formula, symmetry, system, method, enthalpy of formation [eV/atom]
HgBF4, C2/m, -, HSE06, -2.5
Sr₂NiH₄ (strontium nickel hydride), "C2/m, no. 12", -, r2SCAN, -0.5
C₄N₄Na₆, "C2/m, no. 12", -, r2SCAN, -0.4
LiLa₂Mg intermetallic, "Fm3̄m, no. 225", -, r2SCAN, 0.0
K₂BeTe₂ (potassium beryllium telluride), "Ibam, no. 72", -, r2SCAN, -1.0
BaV2H6, P6/mmm, -, r2SCAN, -0.3
Cr₃TiV₂O₁₂ (chromium titanium vanadium oxide), "Cm, no. 8", -, r2SCAN+U, -2.4
RuVCl₆ (ruthenium vanadium chloride), "C2, no. 5", -, r2SCAN+U+rVV10, -1.1
Bi₂Cl₈Hg₃S₂, "C2/m, no. 12", -, PBE, -0.8
HfIr₃B₂ (hafnium iridium boride), "P6/mmm, no. 191", -, r2SCAN, -0.6
As₃Hg₂Li₅Se₁₂, "I4̄, no. 82", -, PBEsol, -0.4
K2NiF4-type La₂NiO₄, -, -, r2SCAN+rVV10, -3.0
ordered Cs₀.₅Na₀.₅Cl, "R3̄m, no. 166", -, r2SCAN+rVV10, -2.2
TaW₃B₄ (tantalum tungsten boride), "Pm, no. 6", -, r2SCAN, -0.5
La₃InB (lanthanum indium boride), "Pm3̄m, no. 221", -, r2SCAN, -0.3
NaAuS2, Pmmm, -, HSE06, -0.5
LiYSi (lithium yttrium silicide), "P6̄2m, no. 189", spin-restricted, r2SCAN, -0.7
ThC8, Pmmm, -, r2SCAN+rVV10, 0.0
SrTc₂O₆ (strontium technetium oxide), "P3̄1m, no. 162", -, r2SCAN, -2.0
SrGaPbH, P3m1, -, HSE06, -0.4
CoNi₂ intermetallic, "Pnma, no. 62", -, r2SCAN, 0.0
ScFeSb, Pnma, -, r2SCAN, -0.5
Rb₂Co₂O₅ (rubidium cobalt oxide), "R3̄m, no. 166", -, r2SCAN+U, -1.2
Ba₂ZnO₃ (barium zinc oxide), "R3̄, no. 148", spin-restricted, r2SCAN+U, -2.4